* SiI/RhSi(011) (MnP-type, Si-terminated, axes b < a < c): r²SCAN+rVV10//rev-vdW-DF2 (remark: the same calculation in rev-vdW-DF2 missed its lab check; some starts fell apart, so it may be short-lived) formation energy E_f with respect to gaseous SiH4, HI and H2 -1.65 eV
* gaseous Zr(OEt)3⁺, singlet, cation of: triethoxozirconium: ωB97X-D3(BJ) zero-point energy correction 5.787 eV
* adsorbed BH2 on Cu(111): RPBE//rev-vdW-DF2 (remark: the same calculation in rev-vdW-DF2 missed its lab check) ΔE_f [BH3(g)/H2(g) reference] -0.36 eV
* amorphous InGaZnO4 with a low mass density of 4.75 g cm⁻³, Zn atom (bonded to 3 O; to 4 O without the defect; 2.24 Å from the defect) at an O vacancy (charge 0; the missing O was bonded to 1 In, 1 Ga and 1 Zn; nearest metals Ga at 1.5 Å, In at 1.9 Å, Zn at 2.2 Å, Ga at 3.3 Å and Ga at 3.4 Å): r2SCAN (remark: not checked against measurements; a learned potential made the glass; with the core hole its sign may differ) initial-state Zn 1s core-level shift (CLS) from the mean Zn binding energy in the defect-free film 0.51 eV, initial-state ΔBE(Zn 1s) vs. the same atom without the defect 1.07 eV
* bare Ru(0001), (1-ethyl-1,4-cyclohexadiene)(ethylbenzene)ruthenium adsorbed on a full inhibitor layer of pyridine (bound by pyridine → pyridine*; 2.5 per nm²), 1.57 nm² cell: r²SCAN+rVV10 (remark: not checked against measurements) adsorption energy of the intact molecule, negative when bound -1.05 eV
* SiF3⁺ + NH2 dissociation channel of isolated SiF3(NH2)⁺: ωB97M-V//ωB97X-D3(BJ) (remark: not checked against measurements) dissociation energy at 0 K 3.48 eV
* non-crystalline sp² BN, one Kr atom: r²SCAN on r²SCAN+rVV10 geometries (remark: not checked against measurements; the glass is a bond-switching model) binding energy at the deepest site in the host (free gas as zero, negative if bound, median across 5 cells) 0.08 eV
* α-cristobalite SiO2(101) with 4.9 single silanols per nm², O atom (in C2H7OSi; bonded to H and Si; accepting an H bond from O, donating an H bond to O) of the adsorbed product of the step O-SiMe2(NMe2)* + H2O → O-SiMe2(OH)* + HNMe2 (earlier: SiMe2(NMe2)2 binds at O-H and loses NMe2 as HNMe2), coverage 0.61 per nm²: r²SCAN ΔSCF on r²SCAN+rVV10 geometries (remark: not checked against measurements; the product may have lower forms) O 1s core-level shift with respect to O bound to 2 H atoms in gaseous H2O -1.84 eV, initial-state term of ΔE_B(O 1s) relative to O attached to 2 H in H2O gas 0.33 eV, final-state term of ΔBE(O 1s) vs. gas-phase H2O (reference O bonded to 2 H) -2.17 eV
* V/o-HfO2/V stack in short circuit ((001)-oriented Pca2_1 film, (110)-oriented metal), 8 cation planes thick, bcc V strained to fit the film, abrupt single-domain model, polarization counted from cubic fluorite, at the interface that the polarization points away from: r²SCAN+rVV10 (remark: not checked against measurements) number of contacts from film O to electrode V, normalized by interface area 22.9 per nm², length of the shortest contact between oxygen in the film and vanadium in the electrode 1.98 Å, mean interfacial bond length between film O and electrode V 2.08 Å, number of contacts from film Hf to electrode V, normalized by interface area 33.1 per nm², length of the shortest contact between hafnium in the film and vanadium in the electrode 2.75 Å, mean interfacial bond length between film Hf and electrode V 3.43 Å
* N dangling bond (backed by three Ga) near the interface of Si3N4 on the polar faces of GaN, 0.8 Å into the GaN from interface 2, the N face, (000-1), of GaN against Si3N4, total charge 0, reaction: N-H + H′2 → N-H′ + HH′: RPBE (remark: one path at one site in one model; an end point may not be fully relaxed; the path dips below its start; not checked against measurements) initial-state energy E_IS referenced to the isolated neutral passivated dangling bond and H2(g) 0.83 eV
* freestanding (101)-oriented ZrO2 thin film 8 cation layers thick, cut from the ferroelectric orthorhombic Pca2_1 phase, [001] polar axis, 1×2 in-plane supercell, 1 extra O²⁻ on the positive surface and 1 missing from the negative surface per 74 Å²: r²SCAN+rVV10 (remark: not checked against measurements) relative polar displacement (film center/bulk, along P_bulk) 114 %, magnitude of the in-plane cation–anion polar displacement at the film center 0.234 Å, mid-slab polar offset of cations from anions in the direction of the positive surface 0.233 Å
* pristine Cu(111) against a methylated amorphous SiO2 model of SiOCH bearing 2.8 Si-CH3 and 1.4 OH groups per nm², initial uptake of tricarbonyl(2,3-dimethylbutadiene)ruthenium after the inhibitor butanethiol (100 Pa; a full layer wherever it stays), 10 Pa precursor partial pressure: transition-state theory on r²SCAN+rVV10 (no better than guessing on published processes) (remark: this method missed its lab check on sticking probabilities; first steps on ideal surfaces, not a film's selectivity; one patch of a glass that a learned potential made; the slab may have a lower form; this approach missed its lab check on selectivity; uptake on Cu(111) is rough; uptake on SiOCH may be too low) log10[uptake rate on Cu(111) / uptake rate on SiOCH] at 150 °C -48.9